Simulation summary

* substitutional Cl at the Sc site 4.9 Å below the Al/Sc-terminated Al3Sc(111) surface, relaxed Cl position: off-site: rev-vdW-DF2 Cl z-coordinate relative to the top atoms of the clean slab (positive towards vacuum) -4.13 angstrom, shift of Cl from its lattice site 1.06 angstrom, closest chlorine–aluminum contact distance 2.39 angstrom, closest chlorine–scandium contact distance 2.91 angstrom, net Bader charge of Cl -1.20 e, maximum host-atom displacement 0.35 angstrom
* atomic Cl on the Si-terminated C54-TiSi2(111) surface, axes a < b < c, 1.5 Cl atoms/nm², most stable site: rev-vdW-DF2 (remark: the clean surface is partly reconstructed) Cl z-coordinate relative to the top atoms of the clean slab (positive towards vacuum) 1.46 angstrom, closest chlorine–silicon contact distance 2.27 angstrom, closest chlorine–titanium contact distance 2.69 angstrom, net Bader charge of Cl -0.70 e
* atomic Cl on the Mo(110) surface, 1.8 Cl atoms/nm², most stable site: rev-vdW-DF2 Cl z-coordinate relative to the top atoms of the clean slab (positive towards vacuum) 1.93 angstrom, closest chlorine–molybdenum contact distance 2.49 angstrom, net Bader charge of Cl -0.60 e